Compound  Space group  Case  Method  Remark  Result
FeW₂B₂  P4/mbm  uniaxial [001] strain of +0.5%  PBEsol+SOC  -  density of states within about 0.2 eV of the Fermi level 0.504 states/eV per atom; largest spin moment on one atom 1.504 μB; largest orbital moment on one atom, in size 0.104 μB
AgRu₅W₄  C2/m  -  LDA  -  density of states within about 0.2 eV of the Fermi level 0.633 states/eV per atom
PdHf₄  I4/mmm  -  r²SCAN  -  density of states within about 0.2 eV of the Fermi level 0.917 states/eV per atom
NiCo₂Mo  I4̄m2  -  r²SCAN  -  density of states within about 0.2 eV of the Fermi level 0.678 states/eV per atom; mean Fermi velocity 2.938 10⁵ m/s; spin polarisation near the Fermi level 19.30 %; largest spin moment on one atom 1.532 μB
LuFeGe2  Cmcm  -  r²SCAN  -  density of states within about 0.2 eV of the Fermi level 0.764 states/eV per atom
In₄Pt₃IrSr₂  P4̄m2  -  vdW-DF-C09  -  density of states within about 0.2 eV of the Fermi level 0.447 states/eV per atom
OsBa₂P₂  I4/mmm  at 4 GPa  r²SCAN  -  density of states within about 0.2 eV of the Fermi level 0.421 states/eV per atom; spin polarisation near the Fermi level -43.03 %; largest spin moment on one atom 0.394 μB
Y2CuZn4Ga3  P-4m2  -2% biaxial strain in the (100) plane  HSE06  doubtful  density of states within about 0.2 eV of the Fermi level 0.279 states/eV per atom
Cd₄PbS₅  I4/mmm  -  r²SCAN  -  density of states within about 0.2 eV of the Fermi level 0.053 states/eV per atom
In₂Cu₂Pd₃  R3̄m  -0.5% equibiaxial strain in (0001)  HSE06  -  density of states within about 0.2 eV of the Fermi level 0.283 states/eV per atom; energy relative to the unstrained cell 0.667 meV/atom; mean in-plane stress, positive in tension -1.336 GPa
Ni₂CoNb₂Si₄  P3m1  -  r²SCAN  -  density of states within about 0.2 eV of the Fermi level 0.530 states/eV per atom
δ′-Ti₂N  I4₁/amd  uniaxial [001] strain of +2.4%, laterally clamped  rSCAN  -  density of states within about 0.2 eV of the Fermi level 0.408 states/eV per atom
Al₂Ga₂N₃P  Cm  -  PBEsol  -  density of states within about 0.2 eV of the Fermi level 0.033 states/eV per atom
tetragonal rutile VO₂  -  shear strain of +1.2% between the [110] and [001] directions  MS-PBEl  -  density of states within about 0.2 eV of the Fermi level 0.423 states/eV per atom; spin polarisation near the Fermi level 100 %; largest spin moment on one atom 1.129 μB
Cu₃Au₂  R3̄m  in the Au₂Ag₃ lattice  SOGGA11  -  density of states within about 0.2 eV of the Fermi level 0.336 states/eV per atom
Co2Cu  P-3m1  -  PBEsol  -  density of states within about 0.2 eV of the Fermi level 0.797 states/eV per atom; mean Fermi velocity 3.524 10⁵ m/s; spin polarisation near the Fermi level -59.02 %; largest spin moment on one atom 1.571 μB
RuFe3Zn4  P4/mmm  on the lattice of RuFe3Al4  PBEsol  -  density of states within about 0.2 eV of the Fermi level 0.886 states/eV per atom; spin polarisation near the Fermi level -52.49 %; largest spin moment on one atom 2.211 μB
FeAgS₂  P6₃/mmc  -  WC  -  density of states within about 0.2 eV of the Fermi level 0.934 states/eV per atom; spin polarisation near the Fermi level -91.74 %; largest spin moment on one atom 0.861 μB
WNb₂Ge₂  P4/mbm  -  r²SCAN  -  density of states within about 0.2 eV of the Fermi level 0.561 states/eV per atom; shear modulus (Hill average) 105.1 GPa; Young's modulus (Hill average) 269.4 GPa; elastic constant C11 342.9 GPa; elastic constant C12 159.2 GPa; elastic constant C13 146.9 GPa
Zn₆IrCdBa  P3m1  -  BEEF-vdW  -  density of states within about 0.2 eV of the Fermi level 0.434 states/eV per atom
VTlAgF₆  F4̄3m  -  r²SCAN  -  density of states within about 0.2 eV of the Fermi level 0.918 states/eV per atom; spin polarisation near the Fermi level 100 %; largest spin moment on one atom 1.021 μB
SnCdTeSe  P4/mmm  -  r²SCAN  -  density of states within about 0.2 eV of the Fermi level 0.157 states/eV per atom; mean Fermi velocity 7.774 10⁵ m/s
Hf3Co2Cu3  P-62m  -  r²SCAN  -  density of states within about 0.2 eV of the Fermi level 0.722 states/eV per atom
NiMn₂Fe₃  C2/m  at 9 GPa  vdW-DF-C09  -  density of states within about 0.2 eV of the Fermi level 1.054 states/eV per atom; spin polarisation near the Fermi level 2.94 %; largest spin moment on one atom 0.681 μB
ZrFeMnGe₂  I4̄m2  at 1.5 GPa  r²SCAN  -  density of states within about 0.2 eV of the Fermi level 0.482 states/eV per atom; spin polarisation near the Fermi level 39.15 %; largest spin moment on one atom 2.885 μB
Co₅Ir₂Ni₃  P3m1  in the Ru₃Ir₂Co₅ lattice  v2-sregTM  -  density of states within about 0.2 eV of the Fermi level 1.119 states/eV per atom; spin polarisation near the Fermi level -44.79 %; largest spin moment on one atom 1.854 μB
Sn₂Co₄Ru₃  P3̄m1  -  r²SCAN  not the ground state  density of states within about 0.2 eV of the Fermi level 1.009 states/eV per atom; spin polarisation near the Fermi level -26.16 %; largest spin moment on one atom 1.822 μB
CoFeMn₂N₄  I4̄  -  r²SCAN  -  density of states within about 0.2 eV of the Fermi level 0.729 states/eV per atom
Au2MnF6  C2/m  -  MGGAC  -  density of states within about 0.2 eV of the Fermi level 0.170 states/eV per atom; spin polarisation near the Fermi level 99.85 %; largest spin moment on one atom 3.245 μB
Mo3CrN4  R-3m  -  WC  doubtful  density of states within about 0.2 eV of the Fermi level 0.609 states/eV per atom; largest spin moment on one atom 2.567 μB
Ag₃Au  Pmm2  -  SCAN+rVV10  doubtful  density of states within about 0.2 eV of the Fermi level 0.297 states/eV per atom; mean Fermi velocity 10.93 10⁵ m/s
V2MoS4Se2  P-6m2  -  LDA  -  density of states within about 0.2 eV of the Fermi level 0.544 states/eV per atom; spin polarisation near the Fermi level -31.18 %; largest spin moment on one atom 0.633 μB